Simulation summary

## Sc4Zr2Cu8Be12Zn3 (C2/m)
r2SCAN results
modulus of rigidity (G): 91 GPa
elastic modulus (E): 217 GPa

## CrB-type zirconium cobalt (1 1 1) surface
r2SCAN results
work function φ: 3.96 eV

## tetragonal CdAl2P4H4 (I-4)
HSEsol results
calculated energy band gap: 3.23 eV

## Mg2CdBe2Te5 (Cc), P on Te's site
the study of a defect (r2SCAN+rVV10, against HSE06's band edges, with one trapped carrier's self-interaction removed) results
defect formation energy for a midgap Fermi level, minimized over the allowed atomic chemical potentials: 0.34 eV

## orthorhombic NbPtAl (0 0 1) surface (Cmcm)
r2SCAN results
surface energy σ: 2.35 J m-2

## Ag3SbTe4 (C2/m), (021) surface
r2SCAN+rVV10 results
work function φ: 4.84 eV

## monoclinic lanthanum oxysulphate (La2O2(SO4)) (C2/c), (2 0 -1) face, against: GaN
band alignment (HSE06, as a correction to r2SCAN) results
remark: about 0.7 eV more on a face of like energy
HSE06 VBO for holes coming from GaN: 0.90 eV
HSE06 limiting barrier height from GaN at the most stable surface: 0.90 eV

## orthorhombic TlY2BiO7 (C2221)
r2SCAN results
mean atomic volume: 14.1 Å3/atom